Simulation summary

NbN (niobium nitride) (Fm-3m, cubic), constant hydrostatic P = 4 GPa, tension ∥ [111], other σ$_{ij}$ relaxed, σ and ε referenced to the state under P alone
functional: DFT (r2SCAN)
remark: in r2SCAN the structure is unstable, or nearly so, even before it's strained
lateral strain in the [1-10] direction at 60% elongation: -9.8 %

WC (tungsten carbide) (P-6m2, hexagonal), WC structure, under uniaxial tensile stress along [10-11]
functional: DFT (r2SCAN)
lateral strain in the [-12-10] direction at 13.8% elongation: -2.2 %
lateral strain in the [-12-10] direction at 15% elongation: -2.3 %

Ge (Fd-3m), ordered alloy with Be on 1 of 16 Ge sites, neutral Ge15Be cell of symmetry R3m, in tension along [111], other stresses relaxed
functional: DFT (r2SCAN)
lateral strain in the [1-10] direction at 1% elongation: -0.1 %
lateral strain in the [1-10] direction at 2.5% elongation: -0.4 %
lateral strain in the [1-10] direction at 5% elongation: -1.0 %
lateral strain in the [1-10] direction at 7.5% elongation: -1.5 %
lateral strain in the [1-10] direction at 10% elongation: -1.8 %
lateral strain in the [1-10] direction at 12.5% elongation: -2.0 %